Simulation summary

With DFT-r2SCAN, we obtain for a (010)-oriented In4Sn5 surface [C2/m] (slab thickness = 4.8 Å) a mean density of states in a window of roughly ±0.2 eV centred on E_F of 0.409 states/eV per atom.
Calculations on a (110)-oriented NbRh4Al5 surface [P4/mmm] (slab thickness = 8.3 Å) with HISS yield a computed energy gap of 0.00 eV.
With DFT-HSE06, we obtain for Bi on the Te site (site 2 of 2) in Mg2Cd2STe3 [C2] (1/12 substitution) a computed widest gap in the density of states around E_F of 0.780 eV, a computed E_gap (HOMO-LUMO) of 0.780 eV, a total spin moment m_s of the cell of 1 Bohr magnetons and a largest atomic spin magnetic moment of 0.343 Bohr magnetons.
Calculations on a (110)-oriented Ag2HgGeSe2Te2 surface [Fmm2] (slab thickness = 9.2 Å) with DFT-PBEsol yield an E_vac − E_CBM of 4.38 eV.
With SevenNet-0 (machine-learned potential), we obtain for PtAg3HgCu3 [Pmmm] a mean atomic volume of 16.0 Å3/atom.
Calculations on Ga on the Al site (site 1 of 3) in TiAl5 [C2/m] (1/30 substitution) with DFT-r2SCAN yield a substitution energy E_sub of 0.16 eV.
With DFT-HSE06, we obtain for Mg3La3Ir2Au [P-62m] (remark: doubtful: it includes the strain energy of another functional's geometry) a ΔH_f of -0.68 eV/atom.
With DFT-r2SCAN, we obtain for a 2D form of NbTe2 [P63/mmc] (2-layer) a mean density of states in a window of roughly ±0.2 eV centred on E_F of 0.798 states/eV per atom.
With DFT-PBEsol, we obtain for a (11-20)-oriented In3Te2 surface [R-3m] (slab thickness = 8.6 Å) an E_vac − E_F of 4.29 eV.
Calculations on Ga7N3SbAs3 [R3] with DFT-PBEsol yield a mean atomic volume of 17.5 Å3/atom.
With DFT-PBEsol, we obtain for Hf3PtCu2Zn3 [P-62m] a stiffness matrix element C33 of 160.8 GPa, a stiffness matrix element C44 of 84.87 GPa, a Poisson's ratio (Voigt–Reuss–Hill average) of 0.331, a longitudinal wave velocity of the polycrystalline aggregate of 4.296 km s⁻¹, a polycrystalline transverse sound velocity of 2.161 km s⁻¹ and a θ_D from the mean sound velocity of 286.9 K.
With vdW-DF-cx, we obtain for SrCu3 [R-3m] a mean atomic volume of 19.5 Å3/atom.
Calculations on a neutral Zn interstitial in SrZnSbF [P4/nmm] (32-atom cell) with DFT (LDA) yield a computed E_gap (HOMO-LUMO) of 0.000 eV.
With DFT-PBEsol, we obtain for Zn on the Ga site in AgCu2GaS4 [Pmn21] (1/4 substitution) a mean density of states in a window of roughly ±0.4 eV centred on E_F of 0.641 states/eV per atom.
With DFT-r2SCAN, we obtain for a neutral Zn vacancy (next to 8 Ti and 6 Zn) in HfTi2Zn3 [P4/mmm] (24-atom cell, from the pure elements) a formation energy of 2.07 eV.
Calculations on a sheet of YFBr2 [Immm] (2 layers) with rVV10 yield an E_vac − E_CBM of 3.98 eV.